Simulation summary

Formula  Case  Theory  Centre-to-ligand Sc–Cl distance [Å]  Sc–N distance [Å]  Cl–Sc–Cl angle [°]  Smallest angle between Sc–Cl and Sc–N bonds at the same Sc atom [°]  ∠(Cl–Sc–N)_max [°]
gaseous ScCl2(NEt2)⁻  doublet, anion of: dichloro(diethylamido)scandium  ωB97X-D3(BJ)  2.417  2.051  123  115  122